Q: What does vdW-DF-C09 give for the neutral N$_{\mathrm{i}}$ defect in Ag$_{3}$Cu$_{2}$La$_{2}$ [C2/m] (28-atom cell, μ$_{i}$ = μ$_{i}$(pure element)) (remark: doubtful: it includes the strain energy of another functional's geometry)?
A: The defect formation energy is -1.90 eV.

Task: estimate the HSE06+D3(BJ) result for Bi$_{2}$In$_{2}$Sb$_{2}$Te$_{9}$ [C2/m].
Answer: theoretical band gap 0.28 eV

Task: estimate the HSEsol result for a sheet of MnPt3O8 [R-3m] (2 layers) (remark: not the ground state).
Answer: theoretical band gap 2.67 eV

Task: estimate the HSE06 hybrid DFT result for CaGePt$_{2}$Si(100) [P4/nmm] (12.7 Å thin film).
Answer: density of states within about 0.2 eV of the Fermi level 0.282 states/eV per atom

Task: estimate the HISS result for Ru2Co2CuAl5 [P4/mmm].
Answer: theoretical band gap 0.00 eV

Task: estimate the r2SCAN+rVV10 result for a neutral Nb-on-Ge antisite in Nb3Ge2 [P4/mbm] (30-atom cell, Ge-rich) (remark: doubtful: it includes the strain energy of another functional's geometry).
Answer: defect formation energy 3.72 eV

Task: estimate the Stillinger-Weber (force field) result for ordered Zn$_{0.75}$Hg$_{0.25}$S [P6$_{3}$mc].
Answer: volume 21.1 Å³/atom

Task: estimate the r2SCAN meta-GGA result for Nb$_{5}$Ta$_{4}$(10$\bar{1}$0) [P$\bar{3}$m1] (12.0 Å thin film).
Answer: theoretical band gap 0.00 eV

Q: What does DFT (PBEsol) give for AgAu$_{2}$Pd$_{6}$ [C2/m]?
A: The volume is 15.3 Å³/atom.

Q: What does r2SCAN meta-GGA give for a (010)-oriented film of NbPd$_{2}$ (t ≈ 10 Å, outermost Pd atoms replaced with Ni)?
A: The work function is 4.21 eV.

Q: What does revTPSS give for Cl$_{2}$HgO$_{2}$Pb$_{2}$ [C2/m] (remark: doubtful: it includes the strain energy of another functional's geometry)?
A: The energy of formation is -1.01 eV/atom.

Q: What does LAK give for the neutral V$_{\mathrm{Pt}}$ defect (next to 3 La and 6 Sn) in LaPtSn [P31m] (27-atom cell, μ$_{i}$ = μ$_{i}$(pure element)) (remark: doubtful: it includes the strain energy of another functional's geometry)?
A: The defect formation energy is 2.37 eV.

Q: What does WC give for CoZnZr [P$\bar{6}$2m] (remark: doubtful: it includes the strain energy of another functional's geometry)?
A: The energy of formation is -0.35 eV/atom.

Q: What does r2SCAN+rVV10 give for Cr$_{2}$V$_{3}$W$_{6}$(110) [C2/m] (12.7 Å thin film) (remark: doubtful: it includes the strain energy of another functional's geometry)?
A: The surface energy is 3.88 J/m2.

Q: What does DFT-LDA give for Co substituting for Ni in Sc3PdNi2 [P4/mmm] (1 in 8) (remark: doubtful: it includes the strain energy of another functional's geometry)?
A: The substitution energy is 0.19 eV.

Q: What does r2SCAN meta-GGA give for vanadium incorporated on the magnesium sublattice in wolframite-type magnesium tungsten oxide [P2/c] (1 out of 4)?
A: The net spin moment of the cell is 3 μB and the largest spin moment on one atom is 2.368 μB.